Simulation summary

ωB97M-V//PBE0-D3(BJ) predicts that the gas-phase reaction Cu(nacnac)(CNMe) → Cu(nacnac) + CNMe (CNMe: methyl isocyanide, nacnac: N,N'-dimethyl-2,4-pentanediiminato) (remark: this method missed its lab check) has a Gibbs free energy of reaction at 700 K and 1 bar of 26 kJ/mol.